At the binary-encounter-Bethe (BEB) theory on Hartree-Fock orbitals with an ωB97M-V threshold level, gaseous TiMe4 (name: tetramethyltitanium) (remark: not checked against measurements; Hartree-Fock's electronic state may differ from DFT's) shows a total electron impact ionisation cross-section at 10 eV of 0.168 Å², a total electron impact ionisation cross-section at 12 eV of 0.989 Å², a total electron impact ionisation cross-section at 15 eV of 2.51 Å², a total electron impact ionisation cross-section at 20 eV of 6.52 Å², a total electron impact ionisation cross-section at 30 eV of 11.8 Å² and a total electron impact ionisation cross-section at 50 eV of 15.8 Å².
At the r2SCAN+rVV10 level, CH2 adsorbed on bare Ge(100), with buckled dimers (p(2×2)) (coverage 0.78 per nm², intact) (remark: at best metastable, as a reacted form is lower in r2SCAN+rVV10) shows a net Bader charge of the adsorbate of -0.68 e, an adsorption-induced change in vacuum level, ΔE_vac of -0.07 eV and an absolute value of the Hirshfeld magnetic moment on the adsorbate of 0.00 Bohr magnetons.